DFT results

| formula | theory | remark | result |
|---|---|---|---|
| InGaSb₂(100) (P4̄m2) [zincblende (110)] covered by HfGe₂(010) (Cmcm) | r2SCAN+rVV10 | this method failed a lab check: work of separation | separation work 1.35 J/m^2 |
| P3121 GeO2(10-10) on F-43m AlP(110) | r2SCAN+rVV10 | - | separation work 2.02 J/m^2; shortest distance across the interface 1.68 Å; interface dipole Δ 0.47 eV |
| CaGa₄O₇(100) (C2/c) covered by Tc(0001) (P6₃/mmc) | r2SCAN+rVV10 | this method failed a lab check: work of separation | separation work 2.13 J/m^2 |
| SrMg₂As₂(0001) (P3̄m1) covered by AlInP₂(100) (P4̄m2) [zincblende (110)] | r2SCAN+rVV10 | - | separation work 0.91 J/m^2; shortest distance across the interface 2.47 Å; interface dipole Δ 1.24 eV |